DFT results

Task: estimate the DD-PBE0 on HSE06 geometries result for a pair made of a missing carbon atom and vanadium incorporated on the silicon sublattice in 4H-carborundum (4H polytype, C(h) and Si(k) sites, q = -2, S = 1/2, symmetry ~Cs).
Answer: net spin on all the C atoms -0.01 electrons, net spin on all the Si atoms -0.09 electrons and net spin on all the V atoms 1.10 electrons